Simulation summary

compound & symmetry & method & net spin moment [μB per atom] \\
\hline
BiLa$_{3}$O$_{4}$Se$_{3}$ & Amm2, orthorhombic & r2SCAN & 0.00 \\
Al$_{5}$Mn$_{3}$ & I4/mmm, tetragonal & r2SCAN & 0.35 \\
CeO$_{8}$SrTa$_{2}$ & C2, monoclinic & r2SCAN & 0.00 \\
MoSn$_{3}$Ti$_{4}$ & P$\bar{3}$1m, trigonal & r2SCAN & 0.00 \\